Simulation summary

monoclinic HfO2 [P2_1/c], complex of Ti incorporated on the Hf sublattice and Mg incorporated on the Hf sublattice (Ti_Hf–Mg_Hf), in its lowest form at each charge by DD-r2SCAN (remark: the pair may not be bound; not checked against measurements) → (3-/2-) charge transition level above the VBM 4.73 eV, pressure coefficient of the (-2/-3) transition level relative to the valence band maximum 33 meV/GPa, ∂(E_CBM − ε(-2/-3))/∂P -25 meV/GPa